Simulation summary

Th4N2Sb2SO (C222), in the Th4N2Bi2SO lattice by PBEsol -> onset of the high-absorption region (α ≥ 10/μm) 0.866 eV, reflectance R at λ = 589 nm 41.59 %, n at 589 nm 4.118, extinction coefficient κ (λ = 589 nm) 1.416, n at 193 nm 1.502, extinction coefficient κ (λ = 193 nm) 1.733
Cu2CdSiSe2Te2 (C2), in the Cu2CdSiS2Te2 lattice by PBEsol -> onset of the high-absorption region (α ≥ 10/μm) 1.755 eV, reflectance R at λ = 589 nm 36.31 %, n at 589 nm 3.798, extinction coefficient κ (λ = 589 nm) 0.912, n at 193 nm 1.767, extinction coefficient κ (λ = 193 nm) 2.253
RhSnTe (P2_1/c) by HSE06 -> onset of the high-absorption region (α ≥ 10/μm) 1.120 eV, reflectance R at λ = 589 nm 48.68 %, n at 589 nm 4.701, extinction coefficient κ (λ = 589 nm) 2.035, n at 193 nm 1.320, extinction coefficient κ (λ = 193 nm) 2.378
calcium hydride fluoride (CaHF) (Pmmn) by HSE06 -> onset of the high-absorption region (α ≥ 10/μm) 5.597 eV, reflectance R at λ = 589 nm 5.818 %, n at 589 nm 1.636, extinction coefficient κ (λ = 589 nm) 0.000, n at 193 nm 1.896, extinction coefficient κ (λ = 193 nm) 0.447